Simulation summary

With DFT-PBEsol, we obtain for Ag2Ga2SSe3 (C2, #5) a calculated smallest direct gap of 0.462 eV.
With hybrid DFT (HSE06), we obtain for β-KBH4 (001) (t_film = 16.3 Å) a calculated smallest direct gap of 6.930 eV.
With OFR2, we obtain for RbAgO2 (Cmcm, #63) a calculated smallest direct gap of 1.687 eV.
With HISS+SOC, we obtain for Fr2SnI4 (I4/mmm) a calculated smallest direct gap of 1.244 eV and a hole mass (harmonic mean over directions) of 0.145 m_e.
With DFT (r2SCAN), we obtain for CdZn4Se3Te2 (Imm2, #44) a calculated smallest direct gap of 1.336 eV.
Calculations on CdHg3ZnSe5 (Imm2, #44) with HISS yield a calculated smallest direct gap of 0.838 eV and a hole mass (harmonic mean over directions) of 0.166 m_e.
With HSE12, we obtain for CaB2C2 (100) (I4/mcm, #140) (t_film = 10.7 Å) a calculated smallest direct gap of 2.498 eV.
Calculations on SrYCuS3 (010) (P2_1/m, #11) (t_film = 3.9 Å) with hybrid DFT (HSE06) yield a calculated smallest direct gap of 3.043 eV.
With vdW-DF2, we obtain for In4GaP4As (100) (I-4m2, #119) (t_film = 6.2 Å) a calculated smallest direct gap of 0.712 eV.
Calculations on RbTlS (P3m1, #156) with HISS yield a calculated smallest direct gap of 2.425 eV.
Calculations on MgCd4SeTe4 (Cm, #8) with DFT (LDA) yield a calculated smallest direct gap of 0.636 eV.
Calculations on ZnAlNO (100) (Pca2_1, #29) (t_film = 11.0 Å) with HSEsol yield a calculated smallest direct gap of 3.046 eV.
With r2SCAN+D3(BJ), we obtain for a two-dimensional structure of Mo2S2SeTe (Pm, #6) (2 ML) a calculated smallest direct gap of 0.894 eV.
With HISS, we obtain for a sheet of PdF4 (Cmce) (3 layers) (remark: doubtful) a calculated smallest direct gap of 1.800 eV.
Calculations on InGaBP3 (Cm) with hybrid DFT (HSE06) yield a calculated smallest direct gap of 1.432 eV.
Calculations on BaCdAsF (P4/nmm, #129) with hybrid DFT (HSE06) yield a calculated smallest direct gap of 1.705 eV.